{"formula": "SnGeBi₂Te₅", "sg": "R3m", "case": "Cl substituting for Te (next to 6 Bi), sublattice concentration 1/20", "xc": "r²SCAN+rVV10", "substitution energy [eV]": -0.51}
{"formula": "Ni₃InSn₂", "sg": "P6/mmm", "case": "Mg substituting for In, sublattice concentration 1/6", "xc": "r2SCAN", "substitution energy [eV]": 0.05}
{"formula": "BaPd₂InAl", "sg": "Cmme", "case": "La substituting for Ba, sublattice concentration 1/6", "xc": "PBEsol", "substitution energy [eV]": -0.59}
{"formula": "La2AgP2O", "sg": "C2/m", "case": "Cd substituting for Ag, 1 in 6", "xc": "HSE06", "remark": "doubtful: it includes the strain energy of another functional's geometry", "substitution energy [eV]": 0.61}
{"formula": "ordered WS₀.₅Se₁.₅", "sg": "Pmm2", "case": "As substituting for Se (site 1 of 3), sublattice concentration 1/12", "xc": "LDA", "remark": "doubtful: it includes the strain energy of another functional's geometry", "substitution energy [eV]": 1.64}
{"formula": "ordered Cd₀.₅Hg₀.₂₅Zn₀.₂₅Se", "sg": "Amm2", "case": "Al substituting for Cd, sublattice concentration 1/8", "xc": "r2SCAN", "substitution energy [eV]": 0.21}
{"formula": "Hf₆FeTe₂", "sg": "P31m", "case": "Cl substituting for Te, sublattice concentration 1/6", "xc": "HSE06", "remark": "doubtful: it includes the strain energy of another functional's geometry", "substitution energy [eV]": 1.97}
{"formula": "Bi3TeS2", "sg": "P-3m1", "case": "Se substituting for S (6-fold site), 1 in 12", "xc": "SCAN+rVV10", "substitution energy [eV]": 0.12}
{"formula": "Ag₂ZnSnSTe₃", "sg": "Cm", "case": "I substituting for Te (site 2 of 2), sublattice concentration 1/12", "xc": "r2SCAN", "substitution energy [eV]": 0.02}
{"formula": "ordered In₀.₈₇₅Al₀.₁₂₅As₀.₆₂₅Sb₀.₃₇₅", "sg": "Pm", "case": "Sn substituting for As (site 1 of 5), sublattice concentration 1/10", "xc": "r2SCAN", "substitution energy [eV]": 1.33}
{"formula": "ZrCo₃B₂", "sg": "R3̄m", "case": "Y substituting for Zr (site 1 of 2), sublattice concentration 1/6", "xc": "vdW-DF-cx", "remark": "doubtful: it includes the strain energy of another functional's geometry", "substitution energy [eV]": 0.68}
{"formula": "NaBa4B3N6", "sg": "Im-3m", "case": "C substituting for N, 1 in 12", "xc": "optB86b-vdW", "remark": "doubtful: it includes the strain energy of another functional's geometry", "substitution energy [eV]": 3.97}